compound  symmetry  case  theory  remark  surface energy [J/m2]
(110) ZnPtRhSc surface  F4̄3m  8.8 Å film  PET-MAD-S 1.6 (machine-learned potential)  -  1.6
SrLa2Sn2  P4/mbm  (100) surface, 13.5 Å film  r2SCAN+SOC  -  1.1
(110) ZnRhIrSi surface  F4̄3m  4.2 Å film  DFT-LDA  doubtful: it includes the strain energy of another functional's geometry  2.2
(112̄0) ZnMgSr₂ surface  R3m  7.1 Å film  WC  doubtful: it includes the strain energy of another functional's geometry  0.7
Pt2Cu  P63/mmc  (0001) surface, 6.6 Å film  r2SCAN+D3(BJ)-ATM  -  1.3
(100) CuRuCaSi₂ surface  I4̄m2  11.9 Å film  HSE06 hybrid DFT  doubtful: it includes the strain energy of another functional's geometry  1.5
(101̄0) PdRhAs surface  P6̄2m  5.6 Å film  HSE06 hybrid DFT  doubtful: it includes the strain energy of another functional's geometry  1.5
Ca2Cu2Sn  C2/c  (010) surface, 8.4 Å film  MACE-MPA-0 (machine-learned potential)  -  0.7
(001) OsSbTe surface  P2₁/c  9.2 Å film  PET-OMat-S (machine-learned potential)  -  0.9
(110) Heusler GaNi₂Nb surface  -  8.4 Å film  MACE-MPA-0 (machine-learned potential)  -  1.7
MgPt2Al  I4/mmm  (100) surface, 10.2 Å film  vdW-DF3-opt2  doubtful: it includes the strain energy of another functional's geometry  1.6
(110) Rh₄TiHf₅ surface  P4/mmm  9.2 Å film  r2SCAN meta-GGA  -  1.7
(100) IrSbS surface  Pca2₁  12.1 Å film  HSE06 hybrid DFT  -  1.3
(010) ZnRh₂Y₂ surface  C2/c  8.0 Å film  WC  doubtful: it includes the strain energy of another functional's geometry  1.7
Fr2ScInCl6  Fm-3m  (110) surface, 15.4 Å film  MS0  doubtful: it includes the strain energy of another functional's geometry  0.1
(101̄0) hexagonal Laves phase Ir₂Mg surface  -  13.4 Å film  HISS  doubtful: it includes the strain energy of another functional's geometry  2.0